Calculated properties

Q: What does PET-OMat-S (machine-learned potential) give for Ta2WMo2 (Fmmm)?
A: The lowest ω_opt(Γ) (< 0 if imaginary) is 69.77 1/cm.